First-principles data

We ran DFT (PBEsol) on AlZn2Y4Mg [No. 166] and found that its resistivity at 300 K is 55.7 μΩ cm.
We ran DFT (PBEsol) on ScLi3As2 [No. 164] and found that its lowest optical phonon at the zone centre (negative if imaginary) is 133.6 cm⁻¹.
When GaN [R3m] is calculated with HSE06 hybrid DFT, the theoretical band gap is 3.08 eV. When GaN (2H, P63mc) is measured, the band gap is 3.39 eV (direct).
When HfTiZn [P4/nmm] is calculated with PET-OMAD-S (machine-learned potential), the elastic constant C11 is 101.2 GPa, the elastic constant C12 is 108.9 GPa, the elastic constant C13 is 84.14 GPa, the elastic constant C33 is 157.0 GPa and the elastic constant C44 is 33.37 GPa.
When Mg2PbI6 [C2/m] is calculated with HSE06 hybrid DFT, the theoretical smallest direct gap is 3.836 eV and the hole mass (harmonic mean over directions) is 0.861 m_e.
We ran DFT-LDA on Pb2Nb2O7 [C2/m] and found that its theoretical smallest direct gap is 3.064 eV.
When potassium sodium niobate (KNaNb2O6) [No. 6] (-2.25% biaxial strain in the (001) plane, other dimensions held) is calculated with DD-PBE0, the theoretical band gap is 3.77 eV.
When Co2SbAsS2 [No. 4] (+2% uniaxial strain along [001]) is calculated with DFT (PBEsol) (remark: without LO-TO splitting), the top optical phonon is 380 cm⁻¹.
When Al4ZnCdO8 [No. 216] is calculated with rSCAN (remark: doubtful: it includes the strain energy of another functional's geometry), the energy of formation is -2.85 eV per atom.
We ran DFT (PBEsol) on CaSr2SbCl3 [No. 123] and found that its volume is 32.7 Å³ per atom.
We ran DFT (PBEsol) on Ga4PN3 [No. 8] and found that its volume is 13.3 Å³ per atom.
We ran TASK on Cd2Zn2SSe3 [P3m1] and found that its hole mass (harmonic mean over directions) is 0.467 m_e.
When Zn4S3Se [No. 115] (at 16 GPa) is calculated with CHGNet 0.3.0 (machine-learned potential), the volume is 17.9 Å³ per atom.
When Li2Rb2TeSe [No. 74] is calculated with PBEsol+D3(BJ), the highest zone-centre vibration of the computed cell is 381.3 cm⁻¹.
We ran HSE06 hybrid DFT on CoIrMnSi [No. 216] (at 12 GPa) and found that its lowest optical phonon at the zone centre (negative if imaginary) is 224.1 cm⁻¹.
When B2CTe [No. 122] is calculated with MACE-MPA-0 (machine-learned potential), the shear modulus (Hill average) is 106.7 GPa, the Young's modulus (Hill average) is 265.6 GPa, the elastic constant C11 is 293.6 GPa, the elastic constant C12 is 97.59 GPa, the elastic constant C13 is 131.3 GPa and the elastic constant C33 is 252.7 GPa.
We ran MS1 on PZT 50/50 (Pb2ZrTiO6) [No. 8] (-4.5% biaxial strain in the (010) plane) and found that its theoretical smallest direct gap is 2.398 eV.
When GaBaSi [No. 47] is calculated with optB88-vdW, the volume is 27.2 Å³ per atom.
We ran r2SCAN meta-GGA on Zn3STe2 [C222] and found that its hole mass (harmonic mean over directions) is 0.348 m_e.
When OsSrK2O6 [No. 225] is calculated with vdW-DF3-opt2, the theoretical band gap is 0.98 eV.
We ran r2SCAN meta-GGA on CrTa5 [No. 12] (+2% uniaxial strain along [001]) and found that its volume is 17.1 Å³ per atom.
When BiSbSe2Te [No. 11] (at 3 GPa) is calculated with r2SCAN+D3(BJ), the lowest optical phonon at the zone centre (negative if imaginary) is 41.15 cm⁻¹.
When MgCdS2 [No. 31] (-2.4% uniaxial strain along [001]) is calculated with CHGNet 0.3.0+D3(BJ) (machine-learned potential), the volume is 23.6 Å³ per atom.
When NaRhF6 [R-3] (-0.8% biaxial strain in the (0001) plane) is calculated with SevenNet-0 (machine-learned potential) (remark: doubtful: it relaxed to a cell whose proportions differ from the given one's by over 8%), the energy relative to the unstrained cell is 0.055 meV/atom and the mean in-plane stress, positive in tension is -0.069 GPa.
When Al4Cu2PtIr [No. 35] is calculated with DFT (PBEsol), the energy of formation is -0.62 eV per atom.
When Sc2LiNaSe4 [No. 82] is calculated with DD-RSH-CAM, the theoretical smallest direct gap is 4.637 eV.
When BiAgCa [No. 186] is calculated with HISS, the theoretical smallest direct gap is 0.305 eV.
When GaAlCu2Cl8 [No. 5] is calculated with DFT (PBEsol), the volume is 24.9 Å³ per atom.
We ran PET-OMat-S (machine-learned potential) on La4SiGeS2 [No. 119] and found that its volume is 27.9 Å³ per atom.
We ran DFT (PBEsol) on ZrSnCl6 [No. 148] (+1.6% uniaxial strain along [0001], other dimensions held) (remark: without LO-TO splitting) and found that its top optical phonon is 320 cm⁻¹.
We ran HSE06 hybrid DFT on Sc2Ni2Si [Immm] (-0.75% biaxial strain in the (001) plane) and found that its theoretical band gap is 0.00 eV.
We ran MACE-MPA-0 (machine-learned potential) on Zr5Hg [P4/mmm] and found that its bulk modulus is 92 GPa.